Simulation summary

formula  case  method  remark  result
the gas-phase protolysis Sc(MeCp)3 + HI → Sc(MeCp)2I + MeCpH  MeCpH: 1-methylcyclopentadiene  PW6B95-D3(BJ)//ωB97X-D3(BJ)  the same calculation in ωB97M-V missed its lab check on transition metals' reaction enthalpies  heat of reaction ΔH at 298 K -90.8 kJ mol⁻¹
homogeneous gas reaction in which WCl5 and Al(C2H5)3 swap ligands to yield W(C2H5)Cl4 and Al(C2H5)2Cl  -  PW6B95-D3(BJ)//ωB97X-D3(BJ)  not checked against measurements; strong spin-orbit coupling is left out  heat of reaction ΔH at 298 K -96.1 kJ mol⁻¹
bimolecular oxidative-addition reaction between Mo(CH2CHCHCH2)2(g) and CH3CH2I(g) producing Mo(CH2CHCHCH2)2(C2H5)I(g)  -  PBE0-D3(BJ)//ωB97X-D3(BJ)  the same calculation in ωB97M-V missed its lab check on transition metals' reaction enthalpies; the path may end in a higher isomer of the product  heat of reaction ΔH at 298 K -156.1 kJ mol⁻¹
gas-phase abstraction Si(CH3)3(N(CH3)2) + NH2 → Si(CH3)3(N(CH2)(CH3)) + NH3  -  PW6B95-D3(BJ)//ωB97X-D3(BJ)  -  heat of reaction ΔH at 298 K -72.7 kJ mol⁻¹
homogeneous gas reaction in which PtH2F4 and BH3 swap ligands to yield PtH3F3 and BH2F  -  CCSD(T)//ωB97X-D3(BJ)  not checked against measurements; a species has a lower, rearranged form; strong spin-orbit coupling is left out  heat of reaction ΔH at 298 K 106.8 kJ mol⁻¹
homogeneous gas reaction in which ZrH3Cl and SiH4 swap ligands to yield ZrH4 and SiH3Cl  -  CCSD(T)//ωB97X-D3(BJ)  not checked against measurements  heat of reaction ΔH at 298 K 144.3 kJ mol⁻¹
gas-phase RuOF4 + (CH3)3CNH2 ⟶ RuO((CH3)3CNH)F3 + HF  -  PBE0-D3(BJ)//ωB97X-D3(BJ)  the same calculation in ωB97M-V missed its lab check on transition metals' reaction enthalpies  heat of reaction ΔH at 298 K -109.7 kJ mol⁻¹
the gas-phase protolysis NiCp2 + PH3 → Ni(PH2)Cp + CpH  -  PW6B95-D3(BJ)//ωB97X-D3(BJ)  the same calculation in ωB97M-V missed its lab check on transition metals' reaction enthalpies  heat of reaction ΔH at 298 K 121.4 kJ mol⁻¹
the gas-phase protolysis Ta(CH3O)2Br3 + CH3OH → Ta(CH3O)3Br2 + HBr  -  ωB97M-V//ωB97X-D3(BJ)  this method missed its lab check on transition metals' reaction enthalpies  heat of reaction ΔH at 298 K -14.5 kJ mol⁻¹; ΔrG(100 °C, 1 bar) -9.7 kJ mol⁻¹; ΔrG(200 °C, 1 bar) -8.3 kJ mol⁻¹; ΔrG(300 °C, 1 bar) -7.1 kJ mol⁻¹; ΔrG(400 °C, 1 bar) -5.9 kJ mol⁻¹
homogeneous gas reaction in which InF3 and GeH4 swap ligands to yield InHF2 and GeH3F  -  ωB97M-V//ωB97X-D3(BJ)  not checked against measurements  heat of reaction ΔH at 298 K -40.4 kJ mol⁻¹; ΔrG(100 °C, 1 bar) -47.2 kJ mol⁻¹; ΔrG(200 °C, 1 bar) -49.3 kJ mol⁻¹; ΔrG(300 °C, 1 bar) -51.4 kJ mol⁻¹; ΔrG(400 °C, 1 bar) -53.7 kJ mol⁻¹
the gas-phase protolysis Sc(Me-amd)Cp2 + HI → Sc(Me-amd)CpI + CpH  Me-amd: N,N'-dimethylacetamidinate  PW6B95-D3(BJ)//ωB97X-D3(BJ)  the same calculation in ωB97M-V missed its lab check on transition metals' reaction enthalpies  heat of reaction ΔH at 298 K -18.9 kJ mol⁻¹
homogeneous gas reaction in which WO2Cl2 and AlH(CH3)2 swap ligands to yield WH(O)2Cl and Al(CH3)2Cl  -  ωB97M-V//ωB97X-D3(BJ)  not checked against measurements  heat of reaction ΔH at 298 K -50.0 kJ mol⁻¹; ΔrG(100 °C, 1 bar) -53.5 kJ mol⁻¹; ΔrG(200 °C, 1 bar) -54.3 kJ mol⁻¹; ΔrG(300 °C, 1 bar) -55.2 kJ mol⁻¹; ΔrG(400 °C, 1 bar) -56.0 kJ mol⁻¹